Simulation summary

Y2CN2O2 [P6_3/mmc, #194] was studied in AM05, where its computed smallest direct gap equals 4.075 eV. Experimentally, ZnO0.5S0.5 (alloy) has a band gap of 2.6 eV (film). Zn2OS [Pmmn, #59] was studied in HISS, where its computed band gap equals 2.86 eV. CdBaCO3F2 [P6_3/m, #176] was studied in PBEsol, where its elastic Debye temperature equals 312.7 K. Within MACE-MPA-0 (machine-learned potential), AgPtHf4 [P4/mmm, #123] is found to have a lowest optical phonon at the zone centre (negative if imaginary) of 60.79 cm⁻¹.